gaseous Si(NEt2)2, name: bis(diethylamido)silicon | ωB97X-D3(BJ) | zero-point energy 7.687 eV
amorphous InGaO_x (In/Ga = 3/1), O atom (bonded to 3 In and 1 Ga; 2.73 Å from the defect) at an O vacancy holding one H (charge -1; as H on metal; the missing O was bonded to 2 In and 2 Ga; nearest metals Ga at 2.0 Å, In at 2.2 Å, In at 2.4 Å, Ga at 2.5 Å and Ga at 3.3 Å) | r2SCAN (remark: such values missed their lab check; a learned potential made the glass; it may ionize in a larger cell; metals trap two of the electrons, and in HSE06 such forms are almost never as stable as charge +1; includes a lasting rearrangement of the glass) | ¹⁷O NMR quadrupolar coupling parameter C_Q -2.58 MHz | electric field gradient asymmetry parameter 0.63
MgO [Fm-3m], interstitial B | r2SCAN | Q_Bader(B), q = +3 2.34 e | Q_Bader(B), q = 0 -0.04 e | Q_Bader(B), q = -1 -0.71 e
gas-phase reaction ZnMe2(NH2Me) → ZnMe2 + MeNH2 | ωB97M-V//PBE0-D3(BJ) (remark: not checked against measurements) | bond dissociation enthalpy at 298 K 33.0 kJ/mol | ΔG (298 K, 1 bar) -6 kJ/mol | ΔG (500 K, 1 bar) -34 kJ/mol | ΔG (700 K, 1 bar) -62 kJ/mol
SiO2/Si0.5Ge0.5(001) stack (unstrained substrate), mean line of the regular Si atoms inside the amorphous SiO2 in a stack | HSE06 ΔSCF (remark: one small model of the interface; the alloy is an ordered stand-in; includes this model's interface dipole) | Si 2p XPS binding energy from the valence-band edge of Si0.5Ge0.5, calibrated with one measured peak 103.76 eV
an isolated pair of neutral Sr and Au atoms, lowest electronic state found, relative to the separate atoms | scalar-relativistic PBE0 (remark: not checked against measurements) | interaction energy at a separation of 0.35 Å 10170.6 eV | interaction energy at a separation of 0.4 Å 7010.8 eV | interaction energy at a separation of 0.45 Å 4926.4 eV | interaction energy at a separation of 0.5 Å 3496.4 eV | interaction energy at a separation of 0.6 Å 1883.1 eV | interaction energy at a separation of 0.7 Å 1096.8 eV
gas-phase reaction Ti(allyl)Cl3 → TiCl3 + allyl | PBE0-D3(BJ) (remark: not checked against measurements) | bond dissociation enthalpy at 298 K 166.5 kJ/mol | reaction entropy at 298 K and 1 bar 171 J/(mol K)
lone aluminum atom on a free-standing one-layer 1H-WS2 membrane with one missing S atom in the top face | RPBE on r²SCAN+rVV10 geometries (remark: not checked against measurements; assumes that the spin changes freely) | energy barrier for penetration through the sheet from above, measured from the landing site 4.97 eV | penetration barrier from below, relative to the landing site 4.60 eV
slab model of the tetragonal Hf0.5Zr0.5O2 (001) surface (P42/nmc, free-standing, 8 cation layers), Miller indices referred to a 3.6 × 3.6 × 5.2 Å cell, alternating Hf and Zr planes, 2 O each replaced by 2 F per surface per 26 Å² cell | r²SCAN+rVV10 (remark: not checked against measurements; the film left that phase as it relaxed, and what it became depends on the search) | effective coordination number in cation layer 1 from the surface, averaged over both faces 7.65 | effective coordination number in cation layer 2 from the surface, averaged over both faces 6.75 | effective coordination number in cation layer 3 from the surface, averaged over both faces 7.25 | effective coordination number in cation layer 4 from the surface, averaged over both faces 7.1
the gas-phase dissociative electron attachment e⁻ + MoCl2(CO)2 → MoCl2(CO)⁻ + CO | r²SCAN-D4//ωB97X-D3(BJ) (remark: not checked against measurements) | thermodynamic threshold energy at 0 K -0.37 eV
HfCl2Br⁺ formation from gas-phase HfCl2Br2 (e⁻ + HfCl2Br2 → HfCl2Br⁺ + Br + 2e⁻) | CCSD(T)//ωB97X-D3(BJ) (remark: not checked against measurements) | thermodynamic threshold energy at 0 K 12.23 eV
the aqueous cleavage of the Si-Si bond of Si(AsH2)(SiH3)(OH)-SiH3 (a cluster model of silicon with arsenic) by HF, 3 further explicit waters, etchant at 1 mol/L, associative path | PBE0-D3(BJ)/SMD//B3LYP-D4 (remark: this method missed its lab check) | Gibbs free energy barrier at 25 °C (largest rise from the reactants or any preceding minimum) 97.9 kJ/mol | log10 of the per-bond transition state theory rate in s⁻¹ at 25 °C in 1 M etchant -4.4